First-principles data

When the point defect Si_Zn in rhombohedral GaInZnO4 (R3m) (with the pure elements as reservoirs) is calculated with hybrid DFT (HSE06) (remark: not checked against measurements), the defect formation enthalpy with the Fermi energy at midgap is -5.19 eV, the equilibrium charge state for a mid-gap Fermi level is 2 e and the ΔEf(q = +2) with the Fermi energy at the VBM is -8.22 eV.